When Rb2InBiCl6 (Fm-3m) is calculated with PBEsol, the absorption edge at α = 10 μm⁻¹ is 1.673 eV, the spectral reflectance at 589 nm is 27.40 %, the index of refraction n for 589 nm light is 2.619, the extinction coefficient at 589 nm is 1.154, the index of refraction n for 193 nm light is 1.456 and the extinction coefficient at 193 nm is 0.581.

We ran r²SCAN0 on MgZnSnO4 (Cm) and found that its absorption edge at α = 10 μm⁻¹ is 5.646 eV, its spectral reflectance at 589 nm is 7.098 %, its index of refraction n for 589 nm light is 1.726, its extinction coefficient at 589 nm is 0.000, its index of refraction n for 193 nm light is 1.944 and its extinction coefficient at 193 nm is 0.245.

We ran B1WC on Sn2SSeTe2 (P2) and found that its absorption edge at α = 10 μm⁻¹ is 1.599 eV, its spectral reflectance at 589 nm is 55.33 %, its index of refraction n for 589 nm light is 5.239, its extinction coefficient at 589 nm is 2.826, its index of refraction n for 193 nm light is 1.419 and its extinction coefficient at 193 nm is 2.210.

We ran M06-SX on SrNb2S6 (P-31m) and found that its absorption edge at α = 10 μm⁻¹ is 2.199 eV, its spectral reflectance at 589 nm is 36.14 %, its index of refraction n for 589 nm light is 4.010, its extinction coefficient at 589 nm is 0.135, its index of refraction n for 193 nm light is 1.611 and its extinction coefficient at 193 nm is 2.026.

We ran HSE06 on wolframite InNbO4 (+1.5% uniaxial strain along [010], other dimensions held) and found that its absorption edge at α = 10 μm⁻¹ is 5.163 eV, its spectral reflectance at 589 nm is 13.51 %, its index of refraction n for 589 nm light is 2.162, its extinction coefficient at 589 nm is 0.000, its index of refraction n for 193 nm light is 2.535 and its extinction coefficient at 193 nm is 1.463.

We ran TASK on In2CS (I-42d) and found that its absorption edge at α = 10 μm⁻¹ is 3.062 eV, its spectral reflectance at 589 nm is 22.66 %, its index of refraction n for 589 nm light is 2.801, its extinction coefficient at 589 nm is 0.197, its index of refraction n for 193 nm light is 2.273 and its extinction coefficient at 193 nm is 2.091.

When Li2Ge2S3 (C2/m) (on the lattice of Li2Ge2Se3) is calculated with PBEsol, the absorption edge at α = 10 μm⁻¹ is 1.765 eV, the spectral reflectance at 589 nm is 42.77 %, the index of refraction n for 589 nm light is 4.263, the extinction coefficient at 589 nm is 1.448, the index of refraction n for 193 nm light is 1.547 and the extinction coefficient at 193 nm is 1.665.

When CO14 (R-3m) is calculated with rVV10, the absorption edge at α = 10 μm⁻¹ is 3.699 eV, the spectral reflectance at 589 nm is 9.669 %, the index of refraction n for 589 nm light is 1.903, the extinction coefficient at 589 nm is 0.000, the index of refraction n for 193 nm light is 1.400 and the extinction coefficient at 193 nm is 1.020.

When stillwellite-type PbBPO5 is calculated with r²SCAN, the absorption edge at α = 10 μm⁻¹ is 5.514 eV, the spectral reflectance at 589 nm is 9.389 %, the index of refraction n for 589 nm light is 1.883, the extinction coefficient at 589 nm is 0.000, the index of refraction n for 193 nm light is 2.389 and the extinction coefficient at 193 nm is 0.511.

We ran B1WC on Ga2SeSTe (Cc) and found that its absorption edge at α = 10 μm⁻¹ is 3.189 eV, its spectral reflectance at 589 nm is 20.91 %, its index of refraction n for 589 nm light is 2.685, its extinction coefficient at 589 nm is 0.000, its index of refraction n for 193 nm light is 2.350 and its extinction coefficient at 193 nm is 2.121.

When CI4 (I-42m) is calculated with GW (G0W0 from HSE06), the absorption edge at α = 10 μm⁻¹ is 4.239 eV, the spectral reflectance at 589 nm is 12.06 %, the index of refraction n for 589 nm light is 2.064, the extinction coefficient at 589 nm is 0.000, the index of refraction n for 193 nm light is 2.416 and the extinction coefficient at 193 nm is 0.750.

When Cd5MgSSe5 (P3m1) is calculated with HSE06, the absorption edge at α = 10 μm⁻¹ is 3.305 eV, the spectral reflectance at 589 nm is 19.72 %, the index of refraction n for 589 nm light is 2.570, the extinction coefficient at 589 nm is 0.245, the index of refraction n for 193 nm light is 2.211 and the extinction coefficient at 193 nm is 1.033.

When Sb2STe2 (P2/m) (-1% uniaxial strain along [010]) is calculated with HSE06+D3, the absorption edge at α = 10 μm⁻¹ is 1.159 eV, the spectral reflectance at 589 nm is 56.71 %, the index of refraction n for 589 nm light is 5.266, the extinction coefficient at 589 nm is 3.066, the index of refraction n for 193 nm light is 1.153 and the extinction coefficient at 193 nm is 1.795.

We ran GW (G0W0 from r²SCAN) on Sr2HfTiO6 (P4/mmm) (at 7.5 GPa) and found that its absorption edge at α = 10 μm⁻¹ is 5.101 eV, its spectral reflectance at 589 nm is 12.17 %, its index of refraction n for 589 nm light is 2.071, its extinction coefficient at 589 nm is 0.000, its index of refraction n for 193 nm light is 2.038 and its extinction coefficient at 193 nm is 1.113.

When Mg4ZnHgAs4 (P3m1) (-4.5% uniaxial strain along [0001]) is calculated with WC, the absorption edge at α = 10 μm⁻¹ is 1.320 eV, the spectral reflectance at 589 nm is 44.05 %, the index of refraction n for 589 nm light is 4.495, the extinction coefficient at 589 nm is 1.393, the index of refraction n for 193 nm light is 0.885 and the extinction coefficient at 193 nm is 2.412.

When Mg2Ti2Ir2InAl (P-4m2) (+0.5% biaxial strain in the (001) plane) is calculated with HSE06, the absorption edge at α = 10 μm⁻¹ is 1.946 eV, the spectral reflectance at 589 nm is 49.90 %, the index of refraction n for 589 nm light is 5.629, the extinction coefficient at 589 nm is 1.002, the index of refraction n for 193 nm light is 1.952 and the extinction coefficient at 193 nm is 2.760.

We ran r²SCAN on CaZrNb2O8 (I-4m2) and found that its absorption edge at α = 10 μm⁻¹ is 4.715 eV, its spectral reflectance at 589 nm is 13.55 %, its index of refraction n for 589 nm light is 2.165, its extinction coefficient at 589 nm is 0.000, its index of refraction n for 193 nm light is 2.540 and its extinction coefficient at 193 nm is 1.049.

We ran r²SCAN on NiN4H6O4 (C2/m) and found that its absorption edge at α = 10 μm⁻¹ is 2.947 eV, its spectral reflectance at 589 nm is 12.38 %, its index of refraction n for 589 nm light is 2.085, its extinction coefficient at 589 nm is 0.021, its index of refraction n for 193 nm light is 0.763 and its extinction coefficient at 193 nm is 1.040.

When SrTa2O6 (P4/mmm) (-1% biaxial strain in the (001) plane) is calculated with HSE06, the absorption edge at α = 10 μm⁻¹ is 4.938 eV, the spectral reflectance at 589 nm is 12.02 %, the index of refraction n for 589 nm light is 2.061, the extinction coefficient at 589 nm is 0.000, the index of refraction n for 193 nm light is 2.473 and the extinction coefficient at 193 nm is 0.987.

When RbNiO6I (P312) (at 6 GPa) is calculated with PBEsol, the absorption edge at α = 10 μm⁻¹ is 1.644 eV, the spectral reflectance at 589 nm is 20.64 % and the index of refraction n for 589 nm light is 2.372.

We ran HSE03 on CaAg2S2 (P-3m1) (at 5 GPa) and found that its absorption edge at α = 10 μm⁻¹ is 3.612 eV, its spectral reflectance at 589 nm is 22.06 %, its index of refraction n for 589 nm light is 2.758, its extinction coefficient at 589 nm is 0.182, its index of refraction n for 193 nm light is 2.321 and its extinction coefficient at 193 nm is 1.855.

We ran TASK on PbTiAs2O8 (P-3) and found that its absorption edge at α = 10 μm⁻¹ is 4.327 eV, its spectral reflectance at 589 nm is 11.78 %, its index of refraction n for 589 nm light is 2.045, its extinction coefficient at 589 nm is 0.000, its index of refraction n for 193 nm light is 2.333 and its extinction coefficient at 193 nm is 0.601.

In experiments on unstrained SrAl2O4 (P21), the refractive index is 1.649 (at 589 nm, least principal value). We ran HSE06 on monoclinic SrAl2O4 (-0.5% biaxial strain in the (010) plane) and found that its absorption edge at α = 10 μm⁻¹ is 7.342 eV, its spectral reflectance at 589 nm is 5.667 %, its index of refraction n for 589 nm light is 1.625, its extinction coefficient at 589 nm is 0.000, its index of refraction n for 193 nm light is 1.853 and its extinction coefficient at 193 nm is 0.009.

When CsInBiH (P3m1) (+1% biaxial strain in the (0001) plane) is calculated with PBEsol, the absorption edge at α = 10 μm⁻¹ is 1.406 eV, the spectral reflectance at 589 nm is 37.64 %, the index of refraction n for 589 nm light is 3.698, the extinction coefficient at 589 nm is 1.284, the index of refraction n for 193 nm light is 0.624 and the extinction coefficient at 193 nm is 1.419.